Calculated properties

AlBNAs (#25), at 12 gigapascals; DFT (PBEsol); DOS near EF (about ±0.2 eV): 0.180 states/eV per atom; mean magnitude of the group velocity on the Fermi surface: 8.649 10⁵ m/s
WReTe₃S, atomically thin sheet; rev-vdW-DF2; DOS near EF (about ±0.2 eV): 0.323 states/eV per atom
zinc tin nitride (#160); AM05; mean atomic volume: 13.8 Å3/atom
BaSrTiSnO6 (F-43m); GW (G₀W₀@PBE); computed minimum vertical band gap: 5.068 eV